Simulation summary

At the GFN1-xTB (tight binding) level, SC16 GaAs shows a G_VRH of 33.36 GPa, an E_VRH of 82.97 GPa, an elastic stiffness c11 of 100.5 GPa, an elastic stiffness c12 of 30.69 GPa, an elastic stiffness c44 of 32.38 GPa and a Voigt-Reuss-Hill Poisson ratio ν_VRH of 0.244. In the lab, GaAs (F-43m) shows a shear modulus of 46.6 GPa and a Young's modulus of 119 GPa (single crystal). In the lab, GaAs (sphalerite, F-43m) shows a Poisson's ratio of 0.29.
According to PET-OMAD-S (machine-learned potential), Zr₂TaNbGe₂ [Immm] has a G_VRH of 64.89 GPa, an E_VRH of 168.8 GPa, a Voigt-Reuss-Hill Poisson ratio ν_VRH of 0.300, a longitudinal acoustic velocity (polycrystalline average) of 4.988 km s⁻¹, a shear sound speed (polycrystalline) of 2.664 km s⁻¹ and a θD from elastic constants of 336.8 K.
At the HSE06 level, Y₂CoCu [P4/mmm] (remark: not the ground state; doubtful) shows a G_VRH of 38.66 GPa, an E_VRH of 96.22 GPa, an elastic stiffness c11 of 114.9 GPa, an elastic stiffness c12 of 36.03 GPa, an elastic stiffness c13 of 36.42 GPa and an elastic stiffness c33 of 117.3 GPa.
According to MACE-MPA-0 (machine-learned potential), BeMgHgSe3 [Cm] has a G_VRH of 22.62 GPa, an E_VRH of 59.46 GPa, a Voigt-Reuss-Hill Poisson ratio ν_VRH of 0.315, a longitudinal acoustic velocity (polycrystalline average) of 3.965 km s⁻¹, a shear sound speed (polycrystalline) of 2.062 km s⁻¹ and a θD from elastic constants of 236.6 K.
According to MACE-MPA-0 (machine-learned potential), Zr3PbC [Cmcm] has a G_VRH of 57.65 GPa, an E_VRH of 150.3 GPa, a Voigt-Reuss-Hill Poisson ratio ν_VRH of 0.304, a longitudinal acoustic velocity (polycrystalline average) of 4.909 km s⁻¹, a shear sound speed (polycrystalline) of 2.606 km s⁻¹ and a θD from elastic constants of 323.4 K.
At the PET-OMat-S (machine-learned potential) level, MnFe₅ [Amm2] shows a G_VRH of 134.8 GPa, an E_VRH of 334.0 GPa, a Voigt-Reuss-Hill Poisson ratio ν_VRH of 0.239, a longitudinal acoustic velocity (polycrystalline average) of 6.579 km s⁻¹, a shear sound speed (polycrystalline) of 3.854 km s⁻¹ and a θD from elastic constants of 586.8 K.
According to PET-OMat-S (machine-learned potential), ZrTiW₂C₃ [Cm] has a G_VRH of 146.4 GPa, an E_VRH of 363.0 GPa, a Voigt-Reuss-Hill Poisson ratio ν_VRH of 0.240, a longitudinal acoustic velocity (polycrystalline average) of 6.376 km s⁻¹, a shear sound speed (polycrystalline) of 3.731 km s⁻¹ and a θD from elastic constants of 534.5 K.
According to SevenNet-0 (machine-learned potential), MgGa₂HfO₆ [R3] has a G_VRH of 65.20 GPa, an E_VRH of 172.2 GPa, an elastic stiffness c11 of 278.1 GPa, an elastic stiffness c12 of 138.6 GPa, an elastic stiffness c13 of 95.19 GPa and an elastic stiffness c33 of 237.6 GPa.
At the r2SCAN+rVV10 level, HfZrSnSe₆ [P312] shows a G_VRH of 18.91 GPa, an E_VRH of 47.39 GPa, an elastic stiffness c11 of 105.6 GPa, an elastic stiffness c12 of 30.66 GPa and an elastic stiffness c13 of 9.79 GPa.
According to SevenNet-l3i5 (machine-learned potential), Cd₆S₂SeTe₃ [P3m1] has a G_VRH of 12.44 GPa, an E_VRH of 33.76 GPa, an elastic stiffness c11 of 55.18 GPa, an elastic stiffness c12 of 33.27 GPa, an elastic stiffness c13 of 27.07 GPa and an elastic stiffness c33 of 67.95 GPa.
According to PET-OMat-S (machine-learned potential), Ti₆RuTeSe [P-62m] has a G_VRH of 48.44 GPa, an E_VRH of 128.3 GPa, a largest normal-mode wavenumber at the simulation cell's Brillouin-zone center of 306.9 cm-1, a ΔE vs. P-6 order of 6.872 meV atom⁻¹, a Voigt-Reuss-Hill Poisson ratio ν_VRH of 0.324 and a longitudinal acoustic velocity (polycrystalline average) of 5.399 km s⁻¹.
According to PBEsol, Bi₃O₄Br [P4/mmm] has a G_VRH of 34.89 GPa, an E_VRH of 89.29 GPa, an elastic stiffness c11 of 148.2 GPa, an elastic stiffness c12 of 83.58 GPa and an elastic stiffness c13 of 32.70 GPa.
According to PBEsol, PbTl2Se2O8 [R-3m] has a G_VRH of 9.15 GPa, an E_VRH of 25.30 GPa, an elastic stiffness c11 of 50.92 GPa, an elastic stiffness c12 of 39.20 GPa and an elastic stiffness c13 of 23.62 GPa.
According to MACE-MPA-0 (machine-learned potential), Pd₅Zn₃ [Cmmm] has a G_VRH of 48.58 GPa, an E_VRH of 130.3 GPa, a Voigt-Reuss-Hill Poisson ratio ν_VRH of 0.341, a longitudinal acoustic velocity (polycrystalline average) of 4.441 km s⁻¹, a shear sound speed (polycrystalline) of 2.183 km s⁻¹ and a θD from elastic constants of 297.1 K.
At the PET-MAD-S 1.6+D3(BJ) (machine-learned potential) level, KNaBeGeI6 [R3] shows a G_VRH of 3.31 GPa, an E_VRH of 9.11 GPa, an elastic stiffness c11 of 18.97 GPa, an elastic stiffness c12 of 11.28 GPa, an elastic stiffness c13 of 9.64 GPa and an elastic stiffness c33 of 13.72 GPa.
According to MACE-MPA-0 (machine-learned potential), AgIn₃Sb₂Se₂ [P-4m2] has a G_VRH of 13.73 GPa, an E_VRH of 37.02 GPa, an elastic stiffness c11 of 69.48 GPa, an elastic stiffness c12 of 24.43 GPa, an elastic stiffness c13 of 35.08 GPa and an elastic stiffness c33 of 43.11 GPa.
According to PET-OMat-S (machine-learned potential), TaMn₂Ga [P4/mmm] has a G_VRH of 91.34 GPa, an E_VRH of 234.2 GPa, an elastic stiffness c11 of 303.3 GPa, an elastic stiffness c12 of 109.9 GPa, an elastic stiffness c13 of 136.3 GPa and an elastic stiffness c33 of 244.1 GPa.
At the PET-OMAD-S (machine-learned potential) level, Mg3Al2Se6 [R3] shows a G_VRH of 15.21 GPa, an E_VRH of 39.32 GPa, an elastic stiffness c11 of 48.37 GPa, an elastic stiffness c12 of 20.92 GPa, an elastic stiffness c13 of 20.53 GPa and an elastic stiffness c33 of 66.85 GPa.
According to r2SCAN, Fe5Al4Ge [P4/mmm] (remark: doubtful) has a G_VRH of 77.19 GPa, an E_VRH of 196.1 GPa, an elastic stiffness c11 of 248.3 GPa, an elastic stiffness c12 of 147.5 GPa, an elastic stiffness c13 of 103.2 GPa and an elastic stiffness c33 of 148.4 GPa.
According to PET-OMAD-S (machine-learned potential), V₇Cu [I4/mmm] has a G_VRH of 29.91 GPa, an E_VRH of 84.78 GPa, an elastic stiffness c11 of 221.6 GPa, an elastic stiffness c12 of 148.4 GPa, an elastic stiffness c13 of 146.7 GPa and an elastic stiffness c33 of 213.4 GPa.
At the r2SCAN level, Bi₂O₂Te [I4/mmm] shows a G_VRH of 34.88 GPa, an E_VRH of 91.32 GPa, an elastic stiffness c11 of 152.2 GPa, an elastic stiffness c12 of 68.10 GPa, an elastic stiffness c13 of 46.29 GPa and an elastic stiffness c33 of 108.2 GPa.
At the SevenNet-l3i5 (machine-learned potential) level, PdPt₃Si₈ [Pm-3m] shows a G_VRH of 17.32 GPa, an E_VRH of 50.12 GPa, an elastic stiffness c11 of 174.4 GPa, an elastic stiffness c12 of 148.6 GPa, an elastic stiffness c44 of 21.09 GPa and a Voigt-Reuss-Hill Poisson ratio ν_VRH of 0.447.
According to MACE-MPA-0 (machine-learned potential), ScWCr [Imma] has a G_VRH of 55.50 GPa, an E_VRH of 147.3 GPa, a Voigt-Reuss-Hill Poisson ratio ν_VRH of 0.327, a longitudinal acoustic velocity (polycrystalline average) of 4.820 km s⁻¹, a shear sound speed (polycrystalline) of 2.442 km s⁻¹ and a θD from elastic constants of 318.9 K.
According to r2SCAN, LuVN₂ [P6₃/mmc] has a G_VRH of 169.6 GPa, an E_VRH of 414.3 GPa, an elastic stiffness c11 of 455.7 GPa, an elastic stiffness c12 of 140.3 GPa, an elastic stiffness c13 of 113.8 GPa and an elastic stiffness c33 of 591.6 GPa.